Computed values

ZrSi2 [Cmcm], dissolved Bi, rich limits set by the pure elements or spontaneous vacancies, ignoring other compounds | RPBE on r2SCAN geometries (remark: the same calculation in r2SCAN missed its lab check) | equilibrium activation energy for diffusion by the Si vacancy mechanism, relative to its most stable site (Zr-rich limit): 0.55 eV | activation energy for Si-vacancy-mediated diffusion at equilibrium under Si-rich conditions, referenced to the most stable site: 1.38 eV
MoSi2 [I4/mmm], dissolved Mg, rich limits set by the pure elements or spontaneous vacancies, ignoring other compounds | optB86b-vdW on r2SCAN geometries (remark: the same calculation in r2SCAN missed its lab check; may not be converged with the cell's size; this route is in doubt) | equilibrium activation energy for diffusion by the Si vacancy mechanism, relative to its most stable site (Mo-rich limit): 2.43 eV | activation energy for Si-vacancy-mediated diffusion at equilibrium under Si-rich conditions, referenced to the most stable site: 3.12 eV